formula  system  functional  remark  result
gas-phase reaction SnMe(NMe2)3 + NH3 → SnMe(NH2)(NMe2)2 + HNMe2  -  transition-state theory on ωB97M(2)//PBE0-D3(BJ)  not checked against measurements; the barrier from the reactants' complex may be much higher  log10 of the rate per molecule in s⁻¹ under 100 Pa of the co-reactant (200 °C) -3.7; log10 of the rate per molecule in s⁻¹ under 100 Pa of the co-reactant (300 °C) -2.7; log10 of the rate per molecule in s⁻¹ under 100 Pa of the co-reactant (400 °C) -1.9
oxygen vacancy in amorphous indium–gallium–zinc oxide (In:Ga:Zn atomic ratio 3:1:2)  168-atom sample no. 2  HSE06 + transition-state theory with r²SCAN prefactors  a learned potential made the glass; not checked against measurements  log10 of the defect's diffusivity in cm²/s (charge +2, at 100 °C) -21.5; log10 of the defect's diffusivity in cm²/s (charge +2, at 200 °C) -17.3; log10 of the defect's diffusivity in cm²/s (charge +2, at 300 °C) -14.7; log10 of the defect's diffusivity in cm²/s (charge +2, at 400 °C) -12.8
dissociation of adsorbed cyclo[CCCH2CH2CCCH2CH] into cyclo[CCCH2CHCCCHCH2]* and H* on Rh(211)  -  rev-vdW-DF2  not checked against measurements  reaction energy (each species adsorbed separately) -0.08 eV
freestanding ZrO2 membrane with (010) faces and 6 cation layers, derived from the antipolar orthorhombic Pbca polymorph  indexed on a 10.1 × 5.3 × 5.1 Å cell, with 2 H2O taken up on each face per 51 Å² cell  LDA on r²SCAN+rVV10 geometries  not checked against measurements; sensitive to the arrangement of H  magnitude of the difference between its faces' vacuum levels 0.00 eV